According to r2SCAN+rVV10, aniline adsorbed on clean W(110) (0.88 intact molecules per nm²) has a shortest bond from adsorbate C to surface W of 2.19 Å, a shortest bond from adsorbate N to surface W of 2.28 Å, a largest change in C-C bond length on adsorption of 0.084 Å, a largest change in C-N bond length on adsorption of 0.056 Å and a largest change in C-H bond length on adsorption of 0.026 Å.